| compound | space group | theory | result |
|---|---|---|---|
| KCoF4 | Cmcm | r2SCAN+U | distance to the next conduction band of its spin 0.00 eV; hole mass 4.9 m_e; hole density of states mass 8.2 m_e; effective density of valence states at 300 K 5.9e+20 per cm³; distance to the next valence band of its spin 0.00 eV |
| GdY(PO4)2 | I-4m2 | r²SCAN | distance to the next conduction band of its spin 0.00 eV; distance to the conduction bottom of the other spin 1.24 eV; hole mass 3.3 m_e; hole density of states mass 4.1 m_e; effective density of valence states at 300 K 2.1e+20 per cm³; distance to the next valence band of its spin 0.01 eV |
| Li2GdYF8 | I-4 | r²SCAN | distance to the next conduction band of its spin 0.00 eV; distance to the conduction bottom of the other spin 1.78 eV; hole mass 23 m_e; hole density of states mass 16 m_e; effective density of valence states at 300 K 1.6e+21 per cm³; distance to the next valence band of its spin 0.04 eV |
| iron(III) fluoride | Pm-3m | r2SCAN+U | distance to the next conduction band of its spin 0.00 eV; hole mass 1.4 m_e; hole density of states mass 11 m_e; effective density of valence states at 300 K 9.1e+20 per cm³; distance to the next valence band of its spin 0.00 eV |